Simulation summary

We ran GLLB-SC on LiNbO2 in P63/mmc (+0.8% biaxial strain in the (11-20) plane) and found that its calculated lowest direct band-gap energy E_dir is 2.271 eV. We ran DFT (LDA) on KAsF6 in R-3 and found that its calculated lowest direct band-gap energy E_dir is 4.768 eV. We ran PBEsol+U on AlVO4 in F-43m and found that its calculated lowest direct band-gap energy E_dir is 3.643 eV. We ran AM05 on ordered Ga₀.₂Al₀.₈N in Imm2, No. 44 and found that its calculated lowest direct band-gap energy E_dir is 3.110 eV. We ran DFT-HSE06 on Al₅N₂P₃ in Imm2, No. 44 (same cell size and shape as Al₅N₂As₃) and found that its calculated lowest direct band-gap energy E_dir is 0.738 eV. When SbTeCl in C2/m, No. 12 (same cell size and shape as SbSeCl) is calculated with GW (G₀W₀@r2SCAN), the calculated lowest direct band-gap energy E_dir is 1.424 eV. When Cs₂SnF₃Br in I4mm, No. 107 is calculated with DFT (LDA), the calculated lowest direct band-gap energy E_dir is 3.316 eV. We ran HISS on In₆P₅As in C222, No. 21 and found that its calculated lowest direct band-gap energy E_dir is 1.539 eV. When Ba₄As₂ClBr in P2/m, No. 10 is calculated with DFT-HSE06, the calculated lowest direct band-gap energy E_dir is 1.840 eV. We ran optB86b-vdW on CrVO4-type InPO₄ in Cmcm, No. 63 (remark: doubtful: it relaxed to a cell whose proportions differ from the given one's by over 8%) and found that its calculated lowest direct band-gap energy E_dir is 2.776 eV. When Al4P2AsSb in Amm2 (+1.5% biaxial strain in the (001) plane) is calculated with DFT-HSE06, the calculated lowest direct band-gap energy E_dir is 1.304 eV. When CdAlSbSe in R3m, No. 160 is calculated with WC, the calculated lowest direct band-gap energy E_dir is 0.344 eV.